{"formula": "Ge(100)-2×1 surface saturated with H–Ge–Ge–SH dimers, all oriented the same way within a row", "case": "F atom (in F5W; bonded to W; F-W 1.88 Å; one of 4 alike) of the adsorbed product of the step S-H* + WF6 → S-WF5* + HF, adsorbed at an areal density of 0.78/nm²", "xc": "r2SCAN ΔSCF on r2SCAN+rVV10 geometries", "remark": "its lab check passed, but had no case like this; the product may have lower forms; less sure, as electrons probably drifted into a level that the hole pulls down", "binding energy Eb of the fluorine 1s level with respect to the vacuum level of the surface without adsorbates (calibrated to one measured line) [eV]": 690.09}